{"compound": "(100)-oriented Ag3Sn surface", "space_group": "Pmmn", "system": "7.2 Å slab", "method": "revPBE", "density of states within about 0.2 eV of the Fermi energy [states/eV per atom]": 0.302}
{"compound": "Fe", "system": "(111) film, about 8 Å thick, with Ag for the outermost Fe", "method": "PBE", "density of states within about 0.2 eV of the Fermi energy [states/eV per atom]": 0.783, "largest atomic spin magnetic moment [μ_B]": 2.621}